Calculated properties

compound & space group & case & method & result \\
\hline
alpha-As$_{2}$Te$_{3}$ & C2/m & zirconium dopant on an arsenic site, 4i Wyckoff site, 6 Te neighbours, mean distance 2.87 Å & r²SCAN+rVV10 & distance between Zr and its nearest neighbor Te in the +1 charge state 2.85 Å; off-center distance of the Zr dopant, charge state +1 0.24 Å; distance between Zr and its nearest neighbor As in the -1 charge state 2.86 Å; off-center distance of the Zr dopant, charge state -1 0.56 Å \\
α-MoTe$_{2}$ & - & zirconium dopant on a molybdenum site & DD-RSH-CAM & distance between Zr and its nearest neighbor Te in the 0 charge state 2.81 Å; off-center distance of the Zr dopant, charge state 0 0.03 Å; distance between Zr and its nearest neighbor Te in the -1 charge state 2.82 Å; off-center distance of the Zr dopant, charge state -1 0.05 Å \\
rhombohedral Sb2Te3 & R-3m & Zr on Sb's site & DD-RSH-CAM & distance between Zr and its nearest neighbor Te in the +1 charge state 2.91 Å; off-center distance of the Zr dopant, charge state +1 0.20 Å \\